Compound; Symmetry; Functional; Density of states at the Fermi level [per eV per atom]
PdIn; Cmcm; DFT (r2SCAN); 0.33
Ti3Pd5; Ibam; DFT (r2SCAN); 0.67
Mn4AuGeN2; P-6m2; DFT (r2SCAN); 0.32
V3Zn3N; Fd-3m; DFT (r2SCAN); 0.65
Fe2Ni8Ge; C2/m; DFT (r2SCAN); 0.70
Hf2ZrS; Cmcm; DFT (r2SCAN); 0.46
RhVO4; Cmmm; DFT (r2SCAN); 0.39
MgZrPdAg; F-43m; DFT (r2SCAN); 0.73
Ca2MnRh4Sb3; P-4m2; DFT (r2SCAN); 0.50
YCoC2; Amm2; DFT (r2SCAN); 0.35
CaAu2Sn3; C2/m; DFT (r2SCAN); 0.37
Sr2Zn3In4Al; P-4m2; DFT (r2SCAN); 0.33
BaPdSb; I4_1md; r²SCAN+rVV10; 0.53
Ni5As4; C2/m; DFT (r2SCAN); 0.57
Nb2GaB; P6_3/mmc; DFT (r2SCAN); 0.24
Mg4RhIrSi2; P-6m2; DFT (r2SCAN); 0.18
ScCuZn3; P2_1/m; DFT (r2SCAN); 0.41
LaCr4C4; I4/m; DFT (r2SCAN); 0.43
YNiSi3; Cmmm; DFT (r2SCAN); 0.24
ScNiPdGa; F-43m; DFT (r2SCAN); 0.52
CrTa2Te6; C2/m; r²SCAN+rVV10; 0.35
Cu3SeCl2; Cc; DFT (r2SCAN); 0.61
CaNiGe; I4_1md; DFT (r2SCAN); 0.51
Co2MoGa; P4/mmm; DFT (r2SCAN); 0.33
Sc2MgAu6; C2/m; DFT (r2SCAN); 0.44
WNiIr2; Pmmm; DFT (r2SCAN); 0.84
Cu7Ag; C2/m; DFT (r2SCAN); 0.28
GdCuAs2; P4/nmm; DFT (r2SCAN); 0.22
ScZr2Cu; I4/mmm; DFT (r2SCAN); 0.99
Co3Ni3Ir; P6_3/m; DFT (r2SCAN); 0.87
AgOsOCl4; P-1; r²SCAN+rVV10; 0.50
Y3PtSi3; C2/m; DFT (r2SCAN); 0.53